Formula	Space group	System	Theory	Unrelaxed defect formation energy [eV]	Total magnetic moment change ΔM [μB]
Fe₃Pd₈	C2/m, #12	neutral vacancy on the Fe sublattice (V_Fe), 2a site (0, 0, 0), Fe-rich conditions	DFT (r2SCAN)	1.89	-3
half-Heusler MgNiSb	-	neutral vacancy on the Ni sublattice (V_Ni), Ni-rich conditions	DFT (r2SCAN)	0.56	0.0